[r²SCAN] Zr2Pd3Cu4 (C2/m): electrons per atom (filled shells, Zr 4d) = 3.1, band centre from the Fermi level (filled shells, Zr 4d) = -2.97 eV, electrons per atom (filled shells, Pd 4d) = 9.3, band centre from the Fermi level (filled shells, Pd 4d) = -3.65 eV, electrons per atom (filled shells, Cu 3d) = 9.7, band centre from the Fermi level (filled shells, Cu 3d) = -3.14 eV
[r²SCAN] MgInSn4 (C2/m): electrons per atom (filled shells, In 5s) = 1.4, band centre from the Fermi level (filled shells, In 5s) = -5.12 eV, electrons per atom (filled shells, In 5p) = 2.0, band centre from the Fermi level (filled shells, In 5p) = -3.83 eV, electrons per atom (filled shells, Sn 5s) = 1.6, band centre from the Fermi level (filled shells, Sn 5s) = -6.94 eV
[r²SCAN] YbIr2Si2 (I4/mmm): electrons per atom (filled shells, Si 3p) = 2.8, band centre from the Fermi level (filled shells, Si 3p) = -4.57 eV
[r²SCAN+rVV10] C14H10BrN3O3 (P1): electrons per atom (filled shells, C 2p) = 2.7, band centre from the valence band top (filled shells, C 2p) = -4.81 eV, electrons per atom (filled shells, H 1s) = 0.7, band centre from the valence band top (filled shells, H 1s) = -5.97 eV, electrons per atom (filled shells, O 2p) = 4.5, band centre from the valence band top (filled shells, O 2p) = -3.43 eV
[r²SCAN] Sc6HfZr5 (C2/m): electrons per atom (filled shells, Sc 3d) = 1.8, band centre from the Fermi level (filled shells, Sc 3d) = -1.00 eV, electrons per atom (filled shells, Hf 5d) = 3.1, band centre from the Fermi level (filled shells, Hf 5d) = -1.21 eV, electrons per atom (filled shells, Zr 4d) = 3.2, band centre from the Fermi level (filled shells, Zr 4d) = -1.19 eV
[r²SCAN] SrPdAsO6 (P312): electrons per atom (filled shells, O 2p) = 4.9, band centre from the Fermi level (filled shells, O 2p) = -2.70 eV
[r²SCAN] MgTiTeO6 (P-31c): electrons per atom (filled shells, Ti 3d) = 1.9, band centre from the valence band top (filled shells, Ti 3d) = -2.96 eV, electrons per atom (filled shells, Te 5s) = 0.7, band centre from the valence band top (filled shells, Te 5s) = -8.99 eV, electrons per atom (filled shells, Te 5p) = 1.2, band centre from the valence band top (filled shells, Te 5p) = -5.19 eV
[r²SCAN] Sc6SiAs2Te3 (C2/m): electrons per atom (filled shells, As 4p) = 4.1, band centre from the Fermi level (filled shells, As 4p) = -3.36 eV, electrons per atom (filled shells, Te 5s) = 1.7, band centre from the Fermi level (filled shells, Te 5s) = -12.30 eV, electrons per atom (filled shells, Te 5p) = 4.7, band centre from the Fermi level (filled shells, Te 5p) = -3.92 eV
[r²SCAN+rVV10] Cs2CdSnSe4 (I-42m): electrons per atom (filled shells, Sn 5p) = 2.1, electrons per atom (filled shells, Se 4p) = 4.9, band centre from the valence band top (filled shells, Se 4p) = -1.41 eV
[r²SCAN] Ca3AuN (Pnma): electrons per atom (filled shells, Au 5d) = 9.9, band centre from the Fermi level (filled shells, Au 5d) = -4.53 eV, electrons per atom (filled shells, N 2p) = 4.9, band centre from the Fermi level (filled shells, N 2p) = -2.06 eV
[r²SCAN] Ca3Cu3Zn (Cmcm): electrons per atom (filled shells, Cu 3d) = 9.9, band centre from the Fermi level (filled shells, Cu 3d) = -3.08 eV, electrons per atom (filled shells, Zn 3d) = 10, band centre from the Fermi level (filled shells, Zn 3d) = -7.35 eV
[r²SCAN] LaY2ScSe4 (P2/m): electrons per atom (filled shells, Se 4p) = 4.6, band centre from the Fermi level (filled shells, Se 4p) = -5.03 eV
[r²SCAN] Ca2CuZn6 (P-3m1): electrons per atom (filled shells, Cu 3d) = 9.8, band centre from the Fermi level (filled shells, Cu 3d) = -3.07 eV, electrons per atom (filled shells, Zn 3d) = 10, band centre from the Fermi level (filled shells, Zn 3d) = -7.50 eV
[r²SCAN] LuSb2O4I (P4/mmm): electrons per atom (filled shells, Lu 5d) = 1.1, band centre from the valence band top (filled shells, Lu 5d) = -4.75 eV, electrons per atom (filled shells, Lu 4f) = 14, band centre from the valence band top (filled shells, Lu 4f) = -3.62 eV, electrons per atom (filled shells, Sb 5s) = 1.7, band centre from the valence band top (filled shells, Sb 5s) = -7.22 eV
[r²SCAN+rVV10] C22H27CoO6Ti (P1): electrons per atom (filled shells, C 2p) = 2.8, band centre from the valence band top (filled shells, C 2p) = -5.09 eV, electrons per atom (filled shells, O 2p) = 4.5, band centre from the valence band top (filled shells, O 2p) = -5.53 eV
[r²SCAN] SrNi2Sn2 (C2/m): electrons per atom (filled shells, Ni 3d) = 9.0, band centre from the Fermi level (filled shells, Ni 3d) = -1.67 eV, electrons per atom (filled shells, Sn 5s) = 1.6, band centre from the Fermi level (filled shells, Sn 5s) = -7.58 eV, electrons per atom (filled shells, Sn 5p) = 3.2, band centre from the Fermi level (filled shells, Sn 5p) = -2.75 eV
[r²SCAN] W5P4 (I4/m): electrons per atom (filled shells, W 5d) = 5.2, band centre from the Fermi level (filled shells, W 5d) = -3.65 eV, electrons per atom (filled shells, P 3p) = 3.4, band centre from the Fermi level (filled shells, P 3p) = -4.94 eV
[r²SCAN+U] α-NaFeO2: electrons per atom (filled shells, Fe 3d) = 5.7, band centre from the valence band top (filled shells, Fe 3d) = -5.80 eV, electrons per atom (filled shells, O 2p) = 5.2, band centre from the valence band top (filled shells, O 2p) = -2.61 eV
[r²SCAN] TiCuB (Cmcm): electrons per atom (filled shells, Ti 3d) = 2.9, band centre from the Fermi level (filled shells, Ti 3d) = -2.34 eV, electrons per atom (filled shells, Cu 3d) = 9.7, band centre from the Fermi level (filled shells, Cu 3d) = -3.39 eV, electrons per atom (filled shells, B 2p) = 2.7, band centre from the Fermi level (filled shells, B 2p) = -4.05 eV
[r²SCAN] BaPb(CO3)2 (C2/c): electrons per atom (filled shells, C 2p) = 1.4, band centre from the valence band top (filled shells, C 2p) = -5.78 eV, electrons per atom (filled shells, O 2p) = 4.8, band centre from the valence band top (filled shells, O 2p) = -2.97 eV
[r²SCAN] BiTaO4 (Cm): electrons per atom (filled shells, Bi 6s) = 1.7, band centre from the valence band top (filled shells, Bi 6s) = -8.11 eV, electrons per atom (filled shells, Bi 6p) = 1.3, band centre from the valence band top (filled shells, Bi 6p) = -3.48 eV, electrons per atom (filled shells, Ta 5d) = 2.3, band centre from the valence band top (filled shells, Ta 5d) = -3.85 eV
[r²SCAN] Ru4InSn6 (I-42m): electrons per atom (filled shells, Sn 5s) = 1.4, band centre from the Fermi level (filled shells, Sn 5s) = -7.21 eV, electrons per atom (filled shells, Sn 5p) = 2.4, band centre from the Fermi level (filled shells, Sn 5p) = -3.00 eV
[r²SCAN+rVV10] SbH3SO4F6 (P-1): electrons per atom (filled shells, S 3p) = 1.4, band centre from the valence band top (filled shells, S 3p) = -6.41 eV, electrons per atom (filled shells, O 2p) = 4.8, band centre from the valence band top (filled shells, O 2p) = -2.93 eV, electrons per atom (filled shells, F 2p) = 5.6, band centre from the valence band top (filled shells, F 2p) = -2.11 eV
[r²SCAN] BaCd2F7 (I4/mmm): electrons per atom (filled shells, Ba 5p) = 5.9, band centre from the Fermi level (filled shells, Ba 5p) = -8.26 eV, electrons per atom (filled shells, Cd 4d) = 9.9, band centre from the Fermi level (filled shells, Cd 4d) = -4.78 eV, electrons per atom (filled shells, F 2p) = 5.7, band centre from the Fermi level (filled shells, F 2p) = -1.48 eV
[r²SCAN] CrMnCuAu (I-4m2): electrons per atom (filled shells, Cr 3d) = 5.1, band centre from the Fermi level (filled shells, Cr 3d) = -2.05 eV, electrons per atom (filled shells, Mn 3d) = 5.5, band centre from the Fermi level (filled shells, Mn 3d) = -3.21 eV, electrons per atom (filled shells, Cu 3d) = 9.8, band centre from the Fermi level (filled shells, Cu 3d) = -2.99 eV
[r²SCAN] FeCo6Ni5 (Immm): electrons per atom (filled shells, Fe 3d) = 6.7, band centre from the Fermi level (filled shells, Fe 3d) = -3.20 eV, electrons per atom (filled shells, Co 3d) = 7.7, band centre from the Fermi level (filled shells, Co 3d) = -2.96 eV, electrons per atom (filled shells, Ni 3d) = 8.8, band centre from the Fermi level (filled shells, Ni 3d) = -2.42 eV
[r²SCAN+U] LaCrF6 (R-3m): electrons per atom (filled shells, La 5d) = 0.8, band centre from the valence band top (filled shells, La 5d) = -4.56 eV, electrons per atom (filled shells, La 4f) = 0.2, band centre from the valence band top (filled shells, La 4f) = -3.80 eV, electrons per atom (filled shells, Cr 3d) = 3.9, band centre from the valence band top (filled shells, Cr 3d) = -2.05 eV
[r²SCAN+rVV10] Cs3Ca2US6 (C2/m): electrons per atom (filled shells, Cs 5p) = 6.0, band centre from the valence band top (filled shells, Cs 5p) = -8.41 eV, electrons per atom (filled shells, U 6d) = 2.7, electrons per atom (filled shells, U 5f) = 2.8, band centre from the valence band top (filled shells, U 5f) = -0.82 eV, electrons per atom (filled shells, S 3p) = 5.0
[r²SCAN+rVV10] CsAg2BrCl2 (P21/m): electrons per atom (filled shells, Cs 5p) = 6.0, band centre from the valence band top (filled shells, Cs 5p) = -6.84 eV, electrons per atom (filled shells, Ag 4d) = 9.9, band centre from the valence band top (filled shells, Ag 4d) = -2.28 eV, electrons per atom (filled shells, Br 4p) = 5.5, band centre from the valence band top (filled shells, Br 4p) = -2.30 eV
[r²SCAN+rVV10] ordered Cd0.5Zn0.5Te0.5Se0.5 (R3m): electrons per atom (filled shells, Cd 4d) = 10, band centre from the valence band top (filled shells, Cd 4d) = -8.63 eV, electrons per atom (filled shells, Zn 3d) = 10, band centre from the valence band top (filled shells, Zn 3d) = -7.26 eV, electrons per atom (filled shells, Te 5s) = 1.9, band centre from the valence band top (filled shells, Te 5s) = -11.16 eV
[r²SCAN] La3AgGa2 (P4/mmm): electrons per atom (filled shells, La 5d) = 2.2, band centre from the Fermi level (filled shells, La 5d) = -1.74 eV, electrons per atom (filled shells, La 4f) = 0.2, band centre from the Fermi level (filled shells, La 4f) = -1.08 eV, electrons per atom (filled shells, Ag 4d) = 9.8, band centre from the Fermi level (filled shells, Ag 4d) = -4.92 eV
[r²SCAN+U] CaNiH3BP2O10 (C2/c): electrons per atom (filled shells, P 3p) = 1.1, band centre from the valence band top (filled shells, P 3p) = -5.59 eV, electrons per atom (filled shells, O 2p) = 5.1, band centre from the valence band top (filled shells, O 2p) = -3.41 eV